First-principles data

amorphous In-Ga-Zn oxide (In:Ga:Zn = 1:1:4), Zn atom (bonded to 4 O at 1.91 to 2.00 Å), defect-free, quenched sample 4 by r2SCAN with semicore states (remark: such values missed their lab check; a learned potential made the glass) → ⁶⁷Zn NQCC (C_Q) 24.1 MHz
amorphous InGaZnO$_4$ (a-InGaZnO$_4$), Zn atom (bonded to 5 O; 2.81 Å from the defect) at an O vacancy holding one H (charge -1; as H on metal; the missing O was bonded to 3 In and 1 Zn; nearest metals Zn at 1.7 Å, In at 2.0 Å, In at 2.3 Å, In at 2.3 Å and Zn at 3.0 Å) by r2SCAN meta-GGA (remark: such values missed their lab check; a learned potential made the glass; it may ionize in a larger cell; metals trap two of the electrons, and in HSE06 such forms are almost never as stable as charge +1) → ⁶⁷Zn NQCC (C_Q) 25.0 MHz, EFG asymmetry parameter η 0.40
amorphous indium zinc oxide with an atomic In:Zn ratio of 2:1, Zn atom (bonded to 4 O; 3.70 Å from the defect) at interstitial H (charge -1; as a hydroxyl; nearest metals Zn at 2.2 Å, In at 2.6 Å, Zn at 2.9 Å, In at 3.1 Å and In at 3.1 Å) by r2SCAN meta-GGA (remark: such values missed their lab check; a learned potential made the glass; the structure isn't a minimum in HSE06; it may ionize in a larger cell; metals trap two of the electrons, and in HSE06 such forms are almost never as stable as charge +1; includes a lasting rearrangement of the glass) → ⁶⁷Zn NQCC (C_Q) 18.0 MHz, EFG asymmetry parameter η 0.53
a-InGaZnO (In:Ga:Zn = 1:3:6), Zn atom (bonded to 4 O at 1.86 to 2.11 Å), defect-free, melt-quenched sample 1 by LAK on r2SCAN geometries (remark: such values missed their lab check; a learned potential made the glass) → ⁶⁷Zn NQCC (C_Q) 27.5 MHz
a-InGaZnO (In:Ga:Zn = 2:1:3), Zn atom (bonded to 5 O; to 4 O without the defect; 3.95 Å from the defect) at interstitial H (charge +1; as a hydroxyl; nearest metals Zn at 2.3 Å, Zn at 2.4 Å, Ga at 2.5 Å, In at 2.9 Å and In at 2.9 Å) by r2SCAN meta-GGA (remark: such values missed their lab check; a learned potential made the glass) → ⁶⁷Zn NQCC (C_Q) -9.5 MHz, EFG asymmetry parameter η 0.86
amorphous indium zinc oxide with an atomic In:Zn ratio of 1:3, Zn atom (bonded to 4 O; 2.36 Å from the defect) at interstitial H (charge +1; as a hydroxyl; nearest metals Zn at 2.3 Å, Zn at 2.4 Å, Zn at 2.4 Å, Zn at 2.6 Å and Zn at 2.6 Å) by r2SCAN meta-GGA (remark: such values missed their lab check; a learned potential made the glass) → ⁶⁷Zn NQCC (C_Q) 12.1 MHz, EFG asymmetry parameter η 0.85
a-InGaZnO (In:Ga:Zn = 1:1:2), Zn atom (bonded to 5 O; 2.83 Å from the defect) at interstitial H (charge +1; as a hydroxyl; nearest metals In at 2.5 Å, In at 2.6 Å, Zn at 2.7 Å, In at 2.8 Å and Zn at 2.8 Å) by HSE06 on r2SCAN geometries (remark: such values missed their lab check; a learned potential made the glass) → ⁶⁷Zn NQCC (C_Q) 31.7 MHz
a-InGaZnO (In:Ga:Zn = 3:1:2), Zn atom (bonded to 4 O; 3.09 Å from the defect) at an O vacancy holding one H (charge +1; as H on metal; the missing O was bonded to 3 In; nearest metals In at 2.0 Å, In at 2.3 Å, In at 2.5 Å, Zn at 3.6 Å and In at 3.7 Å) by LAK on r2SCAN geometries (remark: such values missed their lab check; a learned potential made the glass; the sign means little, as η is near 1) → ⁶⁷Zn NQCC (C_Q) 22.8 MHz
amorphous In-Ga-Zn oxide (In:Ga:Zn = 1:2:1), Zn atom (neighbours O at 1.94, 2.01 and 2.04 Å; H at 1.67 Å; nearest metal Ga at 2.85 Å; 1.67 Å from the defect) at interstitial H (charge -1; as H on metal; nearest metals Zn at 1.7 Å, Ga at 1.9 Å, Ga at 2.5 Å, Ga at 2.8 Å and Zn at 3.1 Å) by HSE06 on r2SCAN geometries (remark: such values missed their lab check; a learned potential made the glass; usually not the lowest form at this charge; includes a lasting rearrangement of the glass) → ⁶⁷Zn NQCC (C_Q) 22.5 MHz, EFG asymmetry parameter η 0.55
amorphous gallium zinc oxide with an atomic Ga:Zn ratio of 1:1, Zn atom (bonded to 5 O; 2.83 Å from the defect) at interstitial H (charge -1; as H on metal; nearest metals Zn at 1.7 Å, Zn at 1.9 Å, Zn at 2.3 Å, Zn at 2.8 Å and Zn at 3.0 Å) by LAK on r2SCAN geometries (remark: such values missed their lab check; a learned potential made the glass; usually not the lowest form at this charge; includes a lasting rearrangement of the glass) → ⁶⁷Zn NQCC (C_Q) 13.6 MHz
amorphous In-Ga-Zn oxide (In:Ga:Zn = 2:1:2), Zn atom (bonded to 4 O; to 5 O without the defect; 3.93 Å from the defect) at an O vacancy (charge 0; the missing O was bonded to 1 In and 2 Ga; nearest metals Ga at 1.6 Å, Ga at 1.6 Å, In at 2.7 Å, Ga at 3.2 Å and Zn at 3.3 Å) by HSE06 on r2SCAN geometries (remark: such values missed their lab check; a learned potential made the glass) → ⁶⁷Zn NQCC (C_Q) -16.4 MHz
a-InGaZnO (In:Ga:Zn = 5:1:6), Zn atom (bonded to 5 O; to 4 O without the defect; 3.67 Å from the defect) at an O vacancy (charge 0; the missing O was bonded to 4 In; nearest metals In at 1.5 Å, In at 2.1 Å, In at 2.2 Å, In at 2.6 Å and Zn at 3.7 Å) by LAK on r2SCAN geometries (remark: such values missed their lab check; a learned potential made the glass) → ⁶⁷Zn NQCC (C_Q) -23.1 MHz
amorphous gallium zinc oxide with an atomic Ga:Zn ratio of 1:5, Zn atom (bonded to 3 O; 3.84 Å from the defect) at interstitial H (charge -1; as H on metal; nearest metals Ga at 1.6 Å, Zn at 2.0 Å, Zn at 2.8 Å, Zn at 2.9 Å and Zn at 3.1 Å) by HSE06 on r2SCAN geometries (remark: such values missed their lab check; a learned potential made the glass; usually not the lowest form at this charge; includes a lasting rearrangement of the glass) → ⁶⁷Zn NQCC (C_Q) 53.4 MHz
amorphous indium zinc oxide with an atomic In:Zn ratio of 1:1, Zn atom (bonded to 3 O; to 4 O without the defect; 1.66 Å from the defect) at an O vacancy (charge 0; the missing O was bonded to 2 In and 1 Zn; nearest metals Zn at 1.7 Å, In at 1.7 Å, In at 2.1 Å, In at 3.2 Å and In at 3.4 Å) by LAK on r2SCAN geometries (remark: such values missed their lab check; a learned potential made the glass) → ⁶⁷Zn NQCC (C_Q) -19.1 MHz
amorphous In-Ga-Zn oxide (In:Ga:Zn = 1:3:2), Zn atom (bonded to 4 O and 1 H; to 5 O without the defect; 2.07 Å from the defect) at an O vacancy holding one H (charge +1; as H on metal; the missing O was bonded to 1 Ga and 3 Zn; nearest metals Ga at 1.7 Å, Zn at 2.1 Å, Zn at 2.1 Å, Zn at 2.3 Å and Ga at 3.0 Å) by HSE06 on r2SCAN geometries (remark: such values missed their lab check; a learned potential made the glass; the sign means little, as η is near 1) → ⁶⁷Zn NQCC (C_Q) -22.9 MHz
amorphous indium zinc oxide with an atomic In:Zn ratio of 1:5, Zn atom (bonded to 4 O at 1.94 to 2.03 Å), defect-free, melt-quenched sample 2 by r2SCAN with semicore states (remark: such values missed their lab check; a learned potential made the glass) → ⁶⁷Zn NQCC (C_Q) 20.6 MHz
amorphous indium zinc oxide with an atomic In:Zn ratio of 5:1, Zn atom (bonded to 4 O; to 5 O without the defect; 2.49 Å from the defect) at an O vacancy holding one H (charge +1; as H on metal; the missing O was bonded to 3 In and 1 Zn; nearest metals In at 2.0 Å, Zn at 2.5 Å, In at 2.6 Å, In at 2.8 Å and In at 3.0 Å) by r2SCAN meta-GGA (remark: such values missed their lab check; a learned potential made the glass) → ⁶⁷Zn NQCC (C_Q) 36.1 MHz, EFG asymmetry parameter η 0.62
a-InGaZnO (In:Ga:Zn = 5:1:3), Zn atom (bonded to 5 O; 3.91 Å from the defect) at an O vacancy holding one H (charge +1; as H on metal; the missing O was bonded to 2 In and 2 Zn; nearest metals Zn at 1.7 Å, In at 2.5 Å, In at 2.7 Å, Zn at 2.8 Å and Ga at 3.1 Å) by r2SCAN meta-GGA (remark: such values missed their lab check; a learned potential made the glass; includes a lasting rearrangement of the glass) → ⁶⁷Zn NQCC (C_Q) -16.6 MHz, EFG asymmetry parameter η 0.47
amorphous Ga-Zn oxide (Ga:Zn = 2:1), Zn atom (bonded to 4 O at 1.93 to 2.05 Å), defect-free, quenched sample 1 by LAK on r2SCAN geometries (remark: such values missed their lab check; a learned potential made the glass) → ⁶⁷Zn NQCC (C_Q) -25.5 MHz
amorphous indium zinc oxide with an atomic In:Zn ratio of 1:2, Zn atom (bonded to 4 O; 2.54 Å from the defect) at an O vacancy (charge +2; the missing O was bonded to 1 In and 3 Zn; nearest metals In at 2.3 Å, Zn at 2.4 Å, Zn at 2.5 Å, Zn at 2.7 Å and Zn at 3.3 Å) by HSE06 on r2SCAN geometries (remark: such values missed their lab check; a learned potential made the glass) → ⁶⁷Zn NQCC (C_Q) 32.3 MHz